1. Ge₃N₄O₃Y₂ (100) (P4̄2₁m), t_film = 3.9 Å: HSE06 electron affinity 2.3 eV
2. Sc₂S₃ (scandium sulfide) (Fddd), (001) facet, t_film = 10.9 Å: r2SCAN electron affinity 4.0 eV
3. hexagonal BiK₃ (0001) (P6₃/mmc), t_film = 21.7 Å: MS1 electron affinity 2.0 eV
4. Cu₂HfSSe₂ (001) (C2/m), t_film = 6.6 Å: PBEsol electron affinity 3.9 eV
5. SnBr₂ (tin bromide) (P6₃/m), (0001) facet, t_film = 8.8 Å: LDA electron affinity 3.8 eV
6. Al₄AsPSb₂ (010) (Cm), t_film = 6.2 Å: PBEsol electron affinity 5.1 eV
7. AgHg₂InS₄ (silver mercury indium sulfide) (Cm), (010) facet, t_film = 4.1 Å: MS-PBEl electron affinity 3.7 eV
8. V2O5 (C2/m), sheet, 1 layer: rVV10 electron affinity 6.9 eV; vs experiment: V2O5 (Pmmn): electron affinity = 6.46 eV
9. Fr₂RbLuF₆ (francium rubidium lutetium fluoride) (Fm3̄m), (110) facet, t_film = 13.6 Å: vdW-DF2 electron affinity 2.5 eV
10. chalcopyrite AgGaS₂ (110), t_film = 12.0 Å: r2SCAN electron affinity 4.1 eV
11. MgLa2PtO6 (P21/c), (010) surface, 5.6 Å film: PBEsol electron affinity 4.8 eV
12. TiVO4 (P21/m), (010) surface, 9.2 Å film: r2SCAN electron affinity 4.8 eV
13. HfZrVS6, sheet: HSEsol electron affinity 5.7 eV
14. Sr2ZnNAs (P21/m), (100) surface, 13.0 Å film: r2SCAN electron affinity 1.4 eV
15. SrSiAs2, (110) film, about 10 Å thick (on the ordered crystal's own axes), with Bi for the outermost As: r2SCAN electron affinity 3.4 eV
16. As₃GaIn₃P (112̄0) (P3m1), t_film = 4.2 Å: r2SCAN+D4 electron affinity 3.6 eV
17. S₄Sb₆Se₂Te₃, isolated sheet: PBEsol (remark: doubtful) electron affinity 4.4 eV
18. BaCdBiF, (100) film, about 9 Å thick (on the ordered crystal's own axes): HISS electron affinity 2.2 eV
19. SrAuAs (strontium gold arsenide) (P6̄m2), (112̄0) facet, t_film = 8.8 Å: HSE06 (remark: doubtful: this k-mesh is coarse for a metal) electron affinity 3.2 eV
20. SSe₂Te₂Zn₅ (010) (Cm), t_film = 6.1 Å: PBEsol electron affinity 3.8 eV
21. Cs₃ReO₄ (cesium rhenium oxide) (I4̄2m), (100) facet, t_film = 16.8 Å: MS-B86bl electron affinity 1.6 eV
22. CsBeCl₃ (cesium beryllium chloride) (C2/m), (110) facet, t_film = 14.0 Å: HSE06 electron affinity 0.9 eV
23. In2SeS (Imm2), sheet, 1 layer: HSE06+D3(BJ) electron affinity 4.1 eV
24. RbBeI₃ (rubidium beryllium iodide) (C2/m), (001) facet, t_film = 6.0 Å: r2SCAN electron affinity 1.2 eV